monoclinic Sc2CuAl3 intermetallic (space group Cm, No. 8) by DFT-r2SCAN -> mean bond length between the Sc site and its 16 nearest neighbours 3.165 Å